DFT results

| Compound | Space group | Theory | E(VB) − E(VB−1) [eV] |
|---|---|---|---|
| RbK2AlP2 | Ibam, orthorhombic | r²SCAN+rVV10 | 0.36 |
| C5H4N4O | P2_1/c, monoclinic | r²SCAN+rVV10 | 0.00 |
| BaNb2F12 | P1, triclinic | r²SCAN | 0.02 |
| Be4B6O12S | I-43m, cubic | r²SCAN | 0.00 |
| C14H10Br2HgN4S2 | C2/c, monoclinic | r²SCAN+rVV10 | 0.00 |
| LaNbO4 | P2/c | r²SCAN | 0.21 |
| Li2PtCl4 | P4/mmm, tetragonal | r²SCAN | 0.71 |
| Sr3La(CN2)2F5 | Cm, monoclinic | r²SCAN | 0.16 |